Simulation summary

With PBE0@PBE, we obtain for a freestanding sheet of Ag₄BrClI₂ [#107] (1L nanosheet) (remark: doubtful) an ionization potential of 7.54 eV.
With PBE+D3, we obtain for the GaIn₃P₄(112̄0) surface [#160] (10.2 Å thick film) an ionization potential of 5.07 eV.
Calculations on a freestanding sheet of Br₆PbTi [#146] (2-layer stack) with PBE+D3(BJ) (remark: doubtful) yield an ionization potential of 6.85 eV.
Calculations on the AlGaN₃Sc(112̄0) surface [#156] (9.7 Å thick film) with r²SCAN yield an ionization potential of 4.67 eV.
Calculations on the tetragonal germanium dioxide(001) surface (5.8 Å thick film) with GGA-PBEsol yield an ionization potential of 8.16 eV.
When TiO2 (phase not stated) is measured, the ionisation energy is 7.3 eV. With r²SCAN, we obtain for the (010) surface of brookite TiO2 [Pbca] (9.3 Å film) an ionization potential of 8.24 eV.
With HSE06@PBE, we obtain for a freestanding sheet of S₃SeSn₂ [#31] (1L nanosheet) (remark: doubtful) an ionization potential of 6.72 eV.
Calculations on the C₂K₂Pd(112̄0) surface [#164] (10.4 Å thick film) with GGA-PBE yield an ionization potential of 2.63 eV.
Calculations on the HgMg₂Te₄Zn(112̄0) surface [#160] (9.1 Å thick film) with RPBE yield an ionization potential of 5.37 eV.
With GGA-PBE, we obtain for the AlN₂Sc(112̄0) surface [#156] (10.0 Å thick film) an ionization potential of 4.26 eV.
With WC, we obtain for the Al₂AsGa₃P₄(010) surface [#8] (7.8 Å thick film) an ionization potential of 5.45 eV.
With PBEsol+D3(BJ), we obtain for a sheet of Bi3SbS6 (remark: doubtful) an ionization potential of 6.40 eV.
Calculations on the B2 cesium hydride(110) surface (16.3 Å thick film) with HSE06 yield an ionization potential of 3.47 eV.
When CsCl (Pm-3m) is measured, the ionisation energy is 7.71 eV (photoelectric threshold). With GGA-PBEsol, we obtain for the rock-salt cesium chloride(001) surface [#225] (6.9 Å thick film) an ionization potential of 5.80 eV.
In experiments on SiO2 (amorphous), the ionisation energy is 9.4 eV. Calculations on the α-cristobalite silica(001) surface (5.3 Å thick film) with HSE06@PBE yield an ionization potential of 9.18 eV.
Experimentally, GaSe (phase not stated) has an ionisation energy of 5.4 eV. Calculations on a freestanding sheet of 3R-gallium selenide (4-layer stack) with rev-vdW-DF2 (remark: doubtful) yield an ionization potential of 5.36 eV.